With r2SCAN+DMFT at 600 K with a fixed double counting, paramagnetic, we obtain for Ti2VRu6SnGe2 (space group I4/mmm) (double counting: fixed, bands: r2scan, kelvin: 600) an energy gap from paramagnetic DMFT of 0.0 eV, a largest long-lived local moment of the paramagnet along a single axis from dynamical mean-field theory of 1.05 μ_B and a maximum root-mean-square z component of the instantaneous local moment in DMFT of 1.97 μ_B. With r2SCAN, we obtain for LuMoGe (space group Pnma) a density of 10.21 g/cm³, a ΔE vs. competing phases of 24 meV per atom, a cohesive energy (E_coh) of 5.19 eV/atom and a N(E_F) of 0.42 per eV per atom.